Calculated properties

Zn4SnGeSi2N8 (P1) (-3% uniaxial strain along [100], other dimensions held) was studied in DFT-PBE, where its average distance from each atom to its closest neighbor equals 1.852 Å, its shortest Sn–X distance (X in the first shell) equals 2.018 Å and its longest Sn–neighbour distance in the first coordination sphere equals 2.059 Å. Within DFT-PBEsol, monoclinic ScBN<sub>2</sub> (No. 8) ((100) biaxial strain, ε<sub>∥</sub> = +2.4%, ε<sub>⊥</sub> = 0) is found to have an average distance from each atom to its closest neighbor of 1.716 Å, a shortest N–X distance (X in the first shell) of 1.416 Å and a longest N–neighbour distance in the first coordination sphere of 2.368 Å. monoclinic NbMoS<sub>3</sub> (No. 11) (+1.5% shear, axes [001] and [010]) was studied in DFT-r2SCAN, where its average distance from each atom to its closest neighbor equals 2.420 Å, its shortest S–X distance (X in the first shell) equals 2.331 Å and its longest S–neighbour distance in the first coordination sphere equals 2.792 Å. Within DFT-PBE, orthorhombic InAlPAs (No. 25) ((001) biaxial strain, ε<sub>∥</sub> = +3%, ε<sub>⊥</sub> = 0) is found to have an average distance from each atom to its closest neighbor of 2.527 Å, a shortest As–X distance (X in the first shell) of 2.537 Å and a longest As–neighbour distance in the first coordination sphere of 2.678 Å. Within DFT-PBE, TiBiFe2O6 (R3, rhombohedral) (-2.25% uniaxial strain along [11-20], other dimensions held) (remark: doubtful: the cells may differ in a second way, such as a distortion that only some of them made, so their differences needn't come from the stated change) is found to have an average distance from each atom to its closest neighbor of 1.978 Å, a shortest O–X distance (X in the first shell) of 1.920 Å and a longest O–neighbour distance in the first coordination sphere of 2.292 Å. A sheet of TaTeSe (ΔL/L<sub>0</sub> = +2.4% along the in-plane direction orthogonal to a shortest lattice vector, other dimensions clamped) was studied in DFT-r2SCAN, where its average distance from each atom to its closest neighbor equals 2.671 Å, its thickness between the outermost atoms equals 3.781 Å, its shortest Ta–X distance (X in the first shell) equals 2.600 Å and its longest Ta–neighbour distance in the first coordination sphere equals 2.834 Å. tetragonal La<sub>2</sub>CdSnO<sub>6</sub> (No. 123) (fixed La<sub>2</sub>ZnSnO<sub>6</sub> cell) was studied in DFT-PBEsol, where its average distance from each atom to its closest neighbor equals 2.116 Å and its average distance from the Cd site to its 6 nearest neighbors equals 2.034 Å. Within DFT-r2SCAN, monoclinic TaNb<sub>3</sub>Si<sub>3</sub>Ge (No. 6) (+2.4% strain along [001], no Poisson relaxation) is found to have an average distance from each atom to its closest neighbor of 2.607 Å, a shortest Ta–X distance (X in the first shell) of 2.624 Å and a longest Ta–neighbour distance in the first coordination sphere of 2.822 Å. orthorhombic ScGeSbTe<sub>4</sub> (No. 67) ((001) biaxial strain, ε<sub>∥</sub> = +1.6%, ε<sub>⊥</sub> = 0) was studied in DFT-PBE, where its average distance from each atom to its closest neighbor equals 3.003 Å, its shortest Sc–X distance (X in the first shell) equals 2.997 Å and its longest Sc–neighbour distance in the first coordination sphere equals 3.005 Å. monoclinic TaNbMo<sub>2</sub>As<sub>4</sub> (No. 6) ((001) biaxial strain, ε<sub>∥</sub> = -3.6%, ε<sub>⊥</sub> = 0) was studied in DFT-PBE, where its average distance from each atom to its closest neighbor equals 2.515 Å, its shortest Ta–X distance (X in the first shell) equals 2.535 Å and its longest Ta–neighbour distance in the first coordination sphere equals 2.703 Å. LaZn2 (P6/mmm) (+0.75% shear strain between [1-100] and [0001]) was studied in DFT-PBEsol, where its average distance from each atom to its closest neighbor equals 2.830 Å, its shortest La–X distance (X in the first shell) equals 3.174 Å and its longest La–neighbour distance in the first coordination sphere equals 3.506 Å. Within DFT-r2SCAN, HfTa2NbO8 (Imm2) (-3% uniaxial strain along [010], other dimensions held) is found to have an average distance from each atom to its closest neighbor of 1.986 Å, a shortest Ta–X distance (X in the first shell) of 1.915 Å and a longest Ta–neighbour distance in the first coordination sphere of 2.087 Å. Within DFT-r2SCAN, hexagonal TaNbCo<sub>3</sub>Cu<sub>3</sub> (No. 187) ((11-20) biaxial strain, ε<sub>∥</sub> = +2.4%, ε<sub>⊥</sub> = 0) is found to have an average distance from each atom to its closest neighbor of 2.539 Å, a shortest Co–X distance (X in the first shell) of 2.519 Å and a longest Co–neighbour distance in the first coordination sphere of 2.743 Å. Within DFT-PBEsol, orthorhombic ScZrVMn (No. 47) (+2.25% shear, axes [100] and [010]) (remark: not the ground state) is found to have an average distance from each atom to its closest neighbor of 2.742 Å, a shortest Mn–X distance (X in the first shell) of 2.742 Å and a longest Mn–neighbour distance in the first coordination sphere of 2.829 Å. 2H-aluminum monophosphide (fixed GaP cell) was studied in DFT-PBE, where its average distance from each atom to its closest neighbor equals 2.382 Å and its average distance from the Al site to its 4 nearest neighbors equals 2.385 Å. BaYbPBr (R3m) (-3.6% uniaxial strain along [0001], other dimensions held) was studied in DFT-PBE, where its average distance from each atom to its closest neighbor equals 3.012 Å, its shortest Yb–X distance (X in the first shell) equals 2.884 Å and its longest Yb–neighbour distance in the first coordination sphere equals 3.169 Å. In2GaP3 (Imm2) (+2.25% shear strain between [010] and [100]) was studied in DFT-PBEsol, where its average distance from each atom to its closest neighbor equals 2.419 Å, its shortest In–X distance (X in the first shell) equals 2.526 Å and its longest In–neighbour distance in the first coordination sphere equals 2.542 Å. hexagonal La<sub>2</sub>SSe<sub>2</sub> (No. 187) ((10-10) biaxial strain, ε<sub>∥</sub> = -1.5%, ε<sub>⊥</sub> = 0) was studied in DFT-PBE, where its average distance from each atom to its closest neighbor equals 2.889 Å, its shortest La–X distance (X in the first shell) equals 2.656 Å and its longest La–neighbour distance in the first coordination sphere equals 3.133 Å. Within DFT-PBE, LiSr2InSb2 (Pmn21) (+1.5% shear strain between [010] and [001]) is found to have an average distance from each atom to its closest neighbor of 3.074 Å, a shortest Li–X distance (X in the first shell) of 2.824 Å and a longest Li–neighbour distance in the first coordination sphere of 2.888 Å. Within DFT-PBEsol, a sheet of WZrS<sub>3</sub>Se (fixed WMoS<sub>3</sub>Se cell) is found to have an average distance from each atom to its closest neighbor of 2.433 Å, a thickness between the outermost atoms of 3.434 Å and an average distance from the Zr site to its 6 nearest neighbors of 2.511 Å. tetragonal RuNiGa<sub>2</sub> (No. 123) (+3% shear, axes [100] and [001]) was studied in DFT (LDA), where its average distance from each atom to its closest neighbor equals 2.489 Å, its shortest Ni–X distance (X in the first shell) equals 2.476 Å and its longest Ni–neighbour distance in the first coordination sphere equals 2.971 Å. Within DFT-PBEsol, rhombohedral ordered CoGe<sub>0.25</sub>Si<sub>0.75</sub> (No. 146) (+1.5% strain along [0001], no Poisson relaxation) is found to have an average distance from each atom to its closest neighbor of 2.324 Å, a shortest Ge–X distance (X in the first shell) of 2.374 Å and a longest Ge–neighbour distance in the first coordination sphere of 2.771 Å. InPS3 (C2/m) (on the lattice of AgPS3) was studied in DFT-PBE, where its average distance from each atom to its closest neighbor equals 2.251 Å and its average distance from the In site to its 4 nearest neighbors equals 3.183 Å. Within DFT-PBE, rhombohedral CdSiN<sub>2</sub> (No. 160) (fixed ZnSiN<sub>2</sub> cell) is found to have an average distance from each atom to its closest neighbor of 1.775 Å and an average distance from the Cd site to its 4 nearest neighbors of 2.067 Å. orthorhombic ZrTi<sub>2</sub>O (No. 65) (+3.6% shear, axes [001] and [100]) was studied in DFT-PBE, where its average distance from each atom to its closest neighbor equals 2.235 Å, its shortest Ti–X distance (X in the first shell) equals 2.078 Å and its longest Ti–neighbour distance in the first coordination sphere equals 2.105 Å. Within DFT-PBEsol, hexagonal Co<sub>6</sub>TiSiGe<sub>5</sub> (No. 183) (+1.5% strain along [0001], no Poisson relaxation) is found to have an average distance from each atom to its closest neighbor of 2.431 Å, a shortest Si–X distance (X in the first shell) of 2.535 Å and a longest Si–neighbour distance in the first coordination sphere of 2.571 Å. Within DFT-PBE, a sheet of MoSTe (both in-plane lattice constants changed by +2%) is found to have an average distance from each atom to its closest neighbor of 2.547 Å, a thickness between the outermost atoms of 3.329 Å, a shortest Mo–X distance (X in the first shell) of 2.456 Å and a longest Mo–neighbour distance in the first coordination sphere of 2.731 Å. A sheet of Cu3GeSe4 was studied in DFT-PBE, where its average distance from each atom to its closest neighbor equals 2.462 Å, its thickness between the outermost atoms equals 1.932 Å, its a-axis length equals 6.685 Å and its average distance from the Cu site to its 4 nearest neighbors equals 2.426 Å. trigonal VMoS<sub>2</sub>Se<sub>2</sub> (No. 156) ((0001) biaxial strain, ε<sub>∥</sub> = +1.5%, ε<sub>⊥</sub> = 0) was studied in PBE+D3(BJ), where its average distance from each atom to its closest neighbor equals 2.428 Å, its shortest V–X distance (X in the first shell) equals 2.353 Å and its longest V–neighbour distance in the first coordination sphere equals 2.500 Å. monoclinic Hg<sub>4</sub>Zn<sub>4</sub>S<sub>5</sub>Se<sub>3</sub> (No. 8) (+3% strain along [100], no Poisson relaxation) was studied in DFT-PBEsol, where its average distance from each atom to its closest neighbor equals 2.425 Å, its shortest Hg–X distance (X in the first shell) equals 2.549 Å and its longest Hg–neighbour distance in the first coordination sphere equals 2.667 Å. Within DFT-PBEsol, tetragonal LaFeSi (No. 129) (-4.5% strain along [001], no Poisson relaxation) is found to have an average distance from each atom to its closest neighbor of 2.519 Å, a shortest La–X distance (X in the first shell) of 2.954 Å and a longest La–neighbour distance in the first coordination sphere of 3.249 Å. Within DFT-PBEsol, trigonal Hg<sub>6</sub>S<sub>5</sub>Se (No. 164) (fixed Pb<sub>6</sub>S<sub>5</sub>Se cell) is found to have an average distance from each atom to its closest neighbor of 2.818 Å and an average distance from the Hg site to its 6 nearest neighbors of 2.980 Å.